Simulation summary

We ran RPBE on In migration in bulk Rh (remark: the same calculation in r2SCAN missed its lab check) and found that its relative energy of substitutional In, referenced to the most stable In state there is 0.00 eV and its energy of substitutional In paired with an Rh-site vacancy, relative to the lowest-energy In state there is 1.43 eV.